DFT results

transition-state theory on r2SCAN+rVV10 gives tetrakis(dimethylamido)hafnium adsorbed on a full inhibitor layer of benzaldehyde (bound by benzaldehyde → C7H5O* + ½ H2; 2.5 per nm²), less one molecule per cell, on Ru (0001), bare (1.57 nm² periodic slab, gas held at 10 Pa) (remark: not checked against measurements; the inhibitors move aside, over an unknown barrier; with estimated vibrations) a log10 of the equilibrium fractional coverage by the intact molecule, ignoring reactions (250 °C) of -9.7.